Calculated properties

LiFeHfTiO₆ (#146) by r2SCAN+rVV10 => E_f -2.89 eV/atom
CuInTe₂ (copper indium telluride) (#31), under biaxial strain of +1.5% in the (001) plane by DFT-r2SCAN => lattice constant a 4.492 Å, lattice parameter b 9.004 Å, cell parameter along the c axis 6.095 Å, crystallographic density Dx 5.840 g/cm^3, average nearest-neighbor distance ⟨dNN⟩ 2.647 Å, minimum distance from Cu to its nearest neighbors 2.587 Å [expt.: unstrained CuInTe2 (chalcopyrite, I-42d): density = 6.1 g/cm³]
Ru-Al-Co compound RuAlCo (#25) by DFT (LDA) (remark: not the ground state) => density of states within about 0.2 eV of the Fermi energy 0.706 states/eV per atom, spin polarization near the Fermi level 4.65 %, highest spin magnetic moment among all atomic sites 0.958 μB
PbGe₄S₂Te₃ (#8) by SevenNet-l3i5 (machine-learned potential) (remark: without LO-TO splitting) => highest optical phonon frequency at Γ 249 1/cm
Mg₄P₂BrCl (#82) by MACE-MPA-0 (machine-learned potential) => lowest zone-center optical phonon frequency (negative if imaginary) 44.13 1/cm
LaAu₃As₂ (lanthanum gold arsenide) (#12) by DFT-PBEsol => density of states within about 0.4 eV of the Fermi energy 0.216 states/eV per atom
NbAu3 (Pmmn) by optB88-vdW => density of states within about 0.2 eV of the Fermi energy 0.405 states/eV per atom
O1-NiO2 (P-3m1), -0.8% uniaxial strain along [1-100] by PET-OMAD-S+D3(BJ) (machine-learned potential) => volume 9.7 Å³ per atom
Sc-Mn-Pd compound Sc₅MnPd₄ (#123), spins antiparallel between neighbouring (001) planes by DFT-r2SCAN => volume 18.1 Å³ per atom
Sr3NiSb2O9 (P-3m1) by DFT-r2SCAN => lattice constant a 5.629 Å, cell parameter along the c axis 6.945 Å, crystallographic density Dx 6.178 g/cm^3, average nearest-neighbor distance ⟨dNN⟩ 2.123 Å
V-Mn-Fe compound VMnFe (#129) by LAK (remark: doubtful) => magnetic moment per atom 1.46 μB per atom
Na₂HgGeS₄ (#121) by DFT-r2SCAN => crystallographic density Dx 3.695 g/cm^3, average nearest-neighbor distance ⟨dNN⟩ 2.391 Å, lattice constant a 5.602 Å, cell parameter along the c axis 12.81 Å, ⟨d⟩ from the Na site to its 4 NNs 2.710 Å